{"compound": "In2Ga3P3As2", "space_group": "#160", "system": "under biaxial strain of +0.5% in the (11-20) plane", "method": "MACE-MPA-0+D3(BJ) (machine-learned potential)", "strain energy [meV atom⁻¹]": 0.494, "average in-plane stress (σxx + σyy)/2 (tensile > 0) [GPa]": 0.665}
{"compound": "Ba2HfZrO6", "space_group": "#225", "system": "biaxially strained by -3% in the (001) plane, cell otherwise fixed", "method": "r2SCAN meta-GGA", "strain energy [meV atom⁻¹]": 39.51, "average in-plane stress (σxx + σyy)/2 (tensile > 0) [GPa]": -15.23}